adsorbed layer of C atoms on W(110), 1.14 nm² of surface per periodic cell by rev-vdW-DF2 (remark: the surface itself rearranges) -> work function for an areal density of 13.2 adsorbates per nm² 5.41 eV, average net Bader charge on each adsorbate at 13.2 nm^-2 -1.32 e
reaction Mo((CH3)3CN)2Cl2* + O* → Mo(CH3C(CH2)(CH3)N)((CH3)3CN)Cl2* + OH* on Mo(110) by harmonic transition-state theory on r2SCAN+rVV10//rev-vdW-DF2 (remark: the same calculation in rev-vdW-DF2 missed its lab check on barriers) -> lg(kf/s⁻¹) at 200 °C, site-normalised, unit coverages 0.0, lg(kf/s⁻¹) at 300 °C, site-normalised, unit coverages 2.0, lg(kf/s⁻¹) at 400 °C, site-normalised, unit coverages 3.5, base-10 logarithm of the per-site reverse rate constant in s⁻¹ at 300 °C and unit coverages 4.9
Ga2O3 in non-crystalline form, one He atom by rev-vdW-DF2 on r2SCAN+rVV10 geometries (remark: not checked against measurements; a learned potential made the glass) -> median permeation barrier over 5 cells (highest point on the lowest-barrier path through the glass, relative to the free gas) 1.46 eV, energy barrier for diffusion along the easiest path through the glass (highest point minus lowest-energy site, median of 5 supercells) 1.26 eV
bare alpha-Al2O3 (0001), N atom (in C2H6N; bonded to 2 C, and to Al of the surface) of the adsorbed product of the step SiMe2(NMe2)2 → SiMe2(NMe2)* + NMe2*, θ = 0.73 nm⁻² by PBEsol ΔSCF on r2SCAN+rVV10 geometries (remark: its lab check passed, but had no case like this; the product may have lower forms) -> N 1s binding energy (referenced to the vacuum level of the adsorbate-free surface, calibrated to one measured line) 401.88 eV
gas-phase reaction SbH2(vinyl) → SbH2 + vinyl by ωB97M(2)//PBE0-D3(BJ) (remark: not checked against measurements) -> bond dissociation enthalpy at 298 K 276.6 kJ mol⁻¹
InP in F-43m, Sn_P at the (110) APB, with an in-plane translation away from the ideal structure, q = -1 by HSE06 on r2SCAN geometries (remark: not checked against measurements; the reference site may not be converged) -> E_seg at the site nearest the fault plane, negative for binding -0.596 eV
the gas-phase reaction InMe2(NEt2) → InHMe2 + EtN=CHMe by transition-state theory on ωB97M-V//PBE0-D3(BJ) (remark: not checked against measurements) -> decadic logarithm of k∞ in s⁻¹ at a temperature of 200 °C -1.0, decadic logarithm of k∞ in s⁻¹ at a temperature of 300 °C 1.6, decadic logarithm of k∞ in s⁻¹ at a temperature of 400 °C 3.4
am-InGaZnO4, In atom (bonded to 6 O; 3.52 Å from the defect) at an O vacancy (charge +2; the missing O was bonded to 3 In and 1 Zn; nearest metals In at 2.2 Å, Zn at 2.3 Å, In at 2.4 Å, In at 2.6 Å and Ga at 3.1 Å) by DFT (r2SCAN) (remark: not checked against measurements; a learned potential made the glass; without the cell's charged background, about 0.2 eV higher per unit of positive charge; with the core hole its sign may differ) -> In 1s binding energy shift without final-state effects, relative to the In average in the defect-free film 0.32 eV, In 1s BE shift (initial state only, same atom, defective minus pristine) 0.44 eV